Compound; Space group; System; Method; Result
Co3Si; Pmmn, #59; (100) surface, thickness t = 4.0 Å; PBEsol+SOC; "density of electronic states g(E) within roughly 0.2 eV on either side of the Fermi level 1.286 states/eV per atom; maximum site-projected spin moment 1.540 μ_B; maximum on-site orbital magnetic moment (absolute value) 0.102 μ_B"
In3P2As; Pmm2, #25; -; PBEsol; ΔE_f -0.19 eV/atom